| formula | space group | functional | result |
|---|---|---|---|
| Rb$_5$GdMo$_4$O$_{16}$ | P2/m | r2SCAN+U | calculated density 4.35 g/cm^3; energy relative to competing phases 2 meV atom⁻¹ |
| MgB$_4$ | Pnma | a fit to the RPA's screening (on r2SCAN's bands) | reciprocal screening length 1.37 Å⁻¹ |
| Ga$_8$Te | I4/mmm | r2SCAN, from the optical spectrum | plasma frequency of the conduction electrons 8.33 eV |
| SrCa$_2$Ir | Cmcm | the Boltzmann equation for a metal (on r2SCAN's electron-phonon coupling, with PBEsol's spin-orbit correction) | electronic mean free path ℓ at T = 300 K from r²SCAN, with any spin–orbit coupling correction included 8.9 nm; r2SCAN electron-phonon resistivity at 300 K, SOC-corrected where applicable 32.78 micro-ohm cm; r2SCAN square-wire resistivity ρ (w = 8 nm, T = 300 K, any SOC correction included) 52.9 micro-ohm cm; electron transport relaxation time τ$_{tr}$ at 300 K (Drude model, r2SCAN, incl. any SOC correction) 20.2 fs; electrical resistivity anisotropy ratio (max/min) 1.26; e-ph-limited resistivity at 300 K, minimised over current direction 28.98 micro-ohm cm |
| CaThN$_2$ | R$\bar{3}$m | r2SCANh | volume per atom 16.8 Å^3/atom |
| AgZn$_2$InS$_4$ | I$\bar{4}$ | r2SCAN+rVV10 | net magnetization 0.00 μB/atom |
| MgPd$_5$Te (001) surface | P4/mmm | PBEsol | vacuum work function 4.88 eV |
| CdTi2O5 | Cmcm | r2SCAN | ε$_{inf}$ 3.78; frequency of the softest optical mode at the Brillouin-zone center 75 cm⁻¹; maximum phonon frequency ω$_{max}$ at Γ (with NAC) 1038 cm⁻¹ |
| SnVO$_4$ | I4$_1$md | HSE06, on the structure from r2SCAN+U | ε$_{inf}$ 5.41 |
| Dy3MgIn | Cmcm | r2SCAN | calculated density 7.51 g/cm^3; energy relative to competing phases 14 meV atom⁻¹; DOS at the Fermi level 0.69 per eV per atom |
| Na$_2$Zn$_3$F$_8$ | C2/m | r2SCAN | calculated VBM–CBM gap 4.98 eV |
| GaAsF$_6$ (11$\bar{2}$0) surface | R$\bar{3}$ | r2SCAN+rVV10 | surface formation energy 0.19 J/m² |